Calculated properties

Cs₅HBr₂F₂ [C2/m]
functional: PBEsol
remark: doubtful: the cell and its end members may not have kept one structure
energy of mixing from Cs5HF4 and Cs5HBr4 in the C2/m structure: 37.78 meV/atom